DFT results

ωB97M-V//r²SCAN+rVV10 run on a-Al2O3 slab with 7.2 surface OH per nm², reaction [C6H6N]* + Mo(NtBu)2(NMe2)2 → NMe2* + [C6H6N]Mo(NtBu)2(NMe2) (Mo(NtBu)2(NMe2)2 = bis(tert-butylimido)bis(dimethylamido)molybdenum) at a full inhibitor layer of aniline (bound by aniline + OH* → C6H6N* + H2O; 4.5 per nm²), A = 1.11 nm² per cell (remark: not checked against measurements; a higher saddle may lie on the way; a surface atom is drawn up, over an unknown barrier; an inhibitor lifts off the surface, over an unknown barrier; from a constrained structure, not a true saddle; includes a rearrangement of the surface; one patch of a glass that a learned potential made; the slab has a lower form; the top may be a constrained point on the way into the layer) finished: transition-state energy (relative to the separated reactants) = 2.57 eV
scalar-relativistic PBE0 run on isolated H⁰–Ga⁰ atom pair, ΔE = E_pair − ΣE_atom, lowest electronic state identified (remark: not checked against measurements) finished: interaction energy (1.2 Å apart) = -0.678 eV, interaction energy (1.3 Å apart) = -1.711 eV
RPBE//rev-vdW-DF2 run on reaction Ti(CH3)(Cp)* → Ti(Cp)* + CH3* on Si-terminated C49-TiSi2(021) (axes a < c < b) (remark: this method puts whole depositions too far uphill) finished: reaction energy (each species adsorbed separately) = -1.33 eV
HSE06-D3(BJ)//r²SCAN+rVV10 run on bare (-111) surface of monoclinic ZrO2, reaction Zr(HCOO)* + HCOOH(g) → Zr(HCOO)2* + H* (on O) at a top Zr atom (originally bonded to 6 O), surface area of 1.33 nm² per cell (remark: not checked against measurements; a state may be metastable) finished: reaction energy of the ligand's uptake = -1.83 eV